Simulation summary

[rVV10] ordered Si0.5Ge0.25Sn0.25 (space group P3m1, #156): density of states N(E) averaged over approximately EF ± 0.2 eV = 0.249 states/eV per atom
[AM05] Co2Al2WTi (space group C2221, #20): density of states N(E) averaged over approximately EF ± 0.4 eV = 1.094 states/eV per atom, max. atomic spin moment ms = 0.001 μB
[GGA-PBEsol] HfSiO4 (space group Cmmm, #65): calculated bandgap energy = 1.78 eV [observed: HfSiO4 (amorphous): band gap 6.0 eV]
[PBE0] AgKBr2 (space group P-3m1, #164), at 2 GPa: calculated bandgap energy = 3.83 eV